an interstitial B at the Σ9 symmetric tilt grain boundary (221)[1-10] in RuAl (CsCl prototype) (one solute atom per 0.80 nm²) was studied in RPBE (remark: not checked against measurements), where its segregation energy from an interstitial site in bulk RuAl (negative if bound) (most stable site) equals -1.57 eV.